At the PBEsol on HSE06 geometries level, B on C's site next to B on C's site in 4H-SiC (P63mc) (4H polytype, charge -1, spin 1/2, on the quasi-cubic site of C and the quasi-cubic site of C, about Cs symmetry, nucleus: C with 4 Si at 1.84 to 1.89 Å, 3.1 Å from the atom with the most spin) shows a ¹³C Fermi contact term a of 0.61 MHz, a dipolar ¹³C hyperfine coupling constant T (A∥ = a<sub>iso</sub> + 2T) of 2.23 MHz and a site spin magnetisation (Voronoi-cell integration) of 0.021 electrons.